At the r²SCAN level, Co₃PtCu₈Al₂ (space group #6) (remark: doubtful: it includes the strain energy of another functional's geometry) shows a mixing energy relative to Pt₂Cu₄Al and Co₂Cu₄Al in the R3m structure of 3.014 meV atom⁻¹.